First-principles data

Crystal & Case & Method & Remark & Activation energy relative to the separately adsorbed reactants [eV] \\
\hline
reaction Ru(hfac)2* + O* → Ru(hfac)* + CF3C(O)2CHC(CF3)O* on Ru(0001) & hfac: hexafluoroacetylacetonate & r2SCAN+rVV10//rev-vdW-DF2 & the same calculation in rev-vdW-DF2 missed its lab check; close to its periodic image, so may depend on the cell's size; only an estimate, as no saddle converged & 3.46 \\
reaction MoCp(CO)2(NO)* + H* → Mo(CO)2(NO)* + CpH* on Mo(110) precovered with 4.6 H per nm² & A = 1.75 nm² & optB88-vdW//rev-vdW-DF2 & the same calculation in rev-vdW-DF2 missed its lab check on clean surfaces' barriers; the barrier may be too high, as the path starts above the reactants' lowest state; the path may rise further; only an estimate, as no saddle converged; further bonds break past the saddle & 3.35 \\
N2H4* + F* → NH2NH* + HF* step on the (111) surface of Ir & - & optB88-vdW//rev-vdW-DF2 & the same calculation in rev-vdW-DF2 missed its lab check; a lower minimum lies just before the saddle; the top lies below the separated reactants or products & -0.02 \\